Computed values

| crystal | space group | theory | result |
|---|---|---|---|
| HgGeF6 | R-3 | r²SCAN | density-of-states mass of conduction electrons 0.57 mₑ; effective density of states in the conduction band at room temperature 1.1e+19 cm^-3; valence-band hole effective mass 5.6 mₑ; hole DOS mass mdh 14 mₑ; valence-band effective DOS at room temperature 1.3e+21 cm^-3; VB1–VB2 splitting 0.00 eV |
| C13H21NO4S | C2 | r2SCAN+rVV10 | VB1–VB2 splitting 0.00 eV |